compound & space group & theory & remark & net spin moment [μ_B/atom] \\
\hline
TiNb$_3$N$_4$ & Pm$\bar{3}$m, cubic & r2SCAN & - & 0.00 \\
gypsum (CaSO$_4$·2H$_2$O) & - & r2SCAN+rVV10 & - & 0.00 \\
MgFeGaO$_4$ & P4$_1$22, tetragonal & r2SCAN+U & - & 0.00 \\
sodium yttrium bromide (Na$_3$YBr$_6$) & P2$_1$/c, monoclinic & r2SCAN+rVV10 & - & 0.00 \\
BaLa$_8$CoSi$_6$O$_{26}$ & P3, trigonal & r2SCAN & the magnetic order is undecided & 0.07 \\
MgCoGa & P4$_1$22, tetragonal & r2SCAN & - & 0.42 \\
Sr$_5$B$_4$SeO$_{14}$ & P4/mnc, tetragonal & r2SCAN & - & 0.00 \\
Sm2WN4 & Fddd & r2SCAN & 4f moments left out & 0.00 \\